Calculated properties

Within r2SCAN with HSE06 band edges + a hydrogenic model with r2SCAN's band mass, Ga at the Mg position in ordered Mg0.125Zn0.875Se (F-43m) (an ordered alloy, in the growth that favours it most, with chemical potentials relative to the elements of 0 eV for Ga and -1.56 eV for Mg) (remark: not checked against measurements) is found to have a formation energy with Fermi level at valence band top (charge 0) of 1.04 eV.
Within r2SCAN with HSE06 band edges, Mo at the Zn position in zinc-blende ZnS (F-43m) (in the growth that favours it most, with chemical potentials relative to the elements of 0 eV for Mo and -0.5 eV for Zn) (remark: not checked against measurements) is found to have a formation energy with Fermi level at valence band top (charge +2) of -0.42 eV, a formation energy with Fermi level at valence band top (charge +1) of 0.86 eV, a formation energy with Fermi level at valence band top (charge 0) of 2.94 eV, a formation energy with Fermi level at valence band top (charge -1) of 6.55 eV, a formation energy with Fermi level at valence band top (charge -2) of 9.65 eV and a formation energy with Fermi level in mid gap of 2.55 eV.
Er at the Ga position in zinc-blende gallium(III) phosphide (F-43m) (in the growth that favours it most, with chemical potentials relative to the elements of -2.61 eV for Er and 0 eV for Ga) was studied in r2SCAN with HSE06 band edges (remark: the guest's 4f shell is frozen; not checked against measurements), where its formation energy with Fermi level at valence band top (charge +2) equals 2.95 eV, its formation energy with Fermi level at valence band top (charge 0) equals 2.40 eV and its formation energy with Fermi level in mid gap equals 2.40 eV.
An interstitial C atom in ordered In0.5Al0.5P (P-4m2) (in the growth that favours it most, with chemical potentials relative to the elements of 0 eV for C) was studied in r2SCAN with HSE06 band edges (remark: a lower state may be missing; not checked against measurements), where its formation energy with Fermi level at valence band top (charge +2) equals 3.02 eV, its formation energy with Fermi level at valence band top (charge +1) equals 3.20 eV, its formation energy with Fermi level at valence band top (charge 0) equals 4.26 eV, its formation energy with Fermi level at valence band top (charge -1) equals 5.71 eV, its formation energy with Fermi level at valence band top (charge -2) equals 8.09 eV and its formation energy with Fermi level in mid gap equals 4.26 eV.